DFT results

When a lithium dopant on a zinc site (LiZn) in Hf2Co2Pt2ZnAl (P-4m2, No. 115) (1 in 4) is calculated with GGA-PBEsol, the lattice constant a is 4.381 Å, the lattice constant c is 6.163 Å, the mean distance from the doped site to its 8 nearest neighbours is 2.684 Å and the change in volume per atom is -0.210 %. When a neutral antimony-on-aluminum antisite (SbAl) (next to 4 As) in ordered Ga0.5Al0.5As0.5Sb0.5 (P-4m2, No. 115) (32-atom cell) is calculated with HSE, the calculated gap between filled and empty levels is 0.000 eV. When the (110) surface of Co3Cu2Al8 (Cmmm, No. 65) (19.6 Å film) is calculated with r2SCAN+rVV10, the surface energy is 1.72 J/m². When a neutral Cu vacancy (next to 8 Cu and 4 Ni) in Ni4Cu3 (I4/mmm) (35-atom cell, Cu-rich) is calculated with GGA-PBEsol, the defect formation energy is 1.44 eV. We ran r2SCAN+rVV10 on BeCdSSe (P3m1, No. 156) and found that its hole mass (harmonic mean over directions) is 0.437 m_e. When the (100) surface of Zr2Co2Sn (Cmmm, No. 65) (7.8 Å film) is calculated with HSE, the work function is 3.89 eV. We ran r²SCAN on Ti6CuGa2 (P-62m, No. 189) and found that its lattice constant a is 7.291 Å and its lattice constant c is 3.142 Å. We ran HLE17 on an isolated sheet of PbAt2 (R-3m, No. 166) (2 layers) and found that its electron affinity is 4.57 eV. When a (110)-oriented film of LaYRhCu (about 10 Å thick) is calculated with GGA-PBEsol, the work function is 2.85 eV. We ran r2SCAN+D4 on an isolated sheet of Bi2Sb3GaTe9 (Cm, No. 8) (1 layer) and found that its cleavage energy is 0.26 J/m². When Ru3Co2Ni (P3m1, No. 156) is calculated with GGA-PBEsol, the elastic constant C13 is 153.4 GPa, the elastic constant C33 is 495.7 GPa, the elastic constant C44 is 119.8 GPa, the largest spin moment on one atom is 1.745 μB, the Poisson's ratio (Hill average) is 0.277 and the longitudinal speed of sound in a polycrystal is 6.534 km/s. We ran GW (G₀W₀@r2SCAN) on the (11-20) surface of LaTlSeTe (R3m, No. 160) (4.5 Å film) and found that its calculated smallest direct gap is 4.283 eV. When Ge substituting for Al (next to 8 Al and 4 W) in Ti2WAgAl8 (P4mm) (1 in 16) is calculated with r²SCAN (remark: doubtful: the cells may be in different spin or electronic states, so their differences needn't come from the stated change), the density of states within about 0.4 eV of the Fermi level is 0.519 states/eV per atom. We ran LDA on the (11-20) surface of Ba2NH (P-3m1, No. 164) (3.9 Å film) and found that its electron affinity is 1.03 eV. When a (11-20)-oriented film of SrAl (about 9 Å thick) is calculated with r²SCAN, the work function is 3.20 eV. When WTiMo2S8 (P3m1, No. 156) is calculated with r2SCAN+D3(BJ), the density of states within about 0.4 eV of the Fermi level is 0.143 states/eV per atom.